Compound; Symmetry; System; Method; Remark; Result
hexagonal IrMn5; P-62m, #189; Zn_{Mn} (next to 2 Ir and 10 Mn), 1/30 substitution; DFT-r2SCAN; -; electronic density of states near the Fermi level (within about 0.4 eV) 1.174 states/eV per atom
(10-10) hexagonal Ti6BP2 surface; P-62m, #189; 11.3 Å thick; BLYP; -; computed band gap E_g 0.0 eV
Ca3PtZn8; R-3m; Cu substituting for Zn (6-fold site), 1 in 32; DFT-HSE06; -; electronic density of states near the Fermi level (within about 0.4 eV) 0.369 states/eV per atom
(10-11) hexagonal Ga3Ba surface; P63/mmc, #194; 10.9 Å thick; PET-OMat-S (machine-learned potential); -; surface formation energy 0.5 J m-2
(100) tetragonal AgPd2Ti2 surface; P4/mbm, #127; 11.1 Å thick; optB88-vdW; -; electron work function 4.1 eV
cubic SnFe2Ta; Fm-3m, #225; Sn_{Ta}⁰, relative to the pure elements, supercell of 32 atoms; PET-OMat-S (machine-learned potential); not the ground state; energy of formation 1.5 eV
(101) tetragonal RuCeAsO surface; P4/nmm, #129; 10.8 Å thick; DFT-r2SCAN; -; electron work function 4.1 eV
(100) orthorhombic Ti2HfSiO8 surface; Imm2, #44; 9.6 Å thick; DFT-HSE06; -; surface formation energy 0.9 J m-2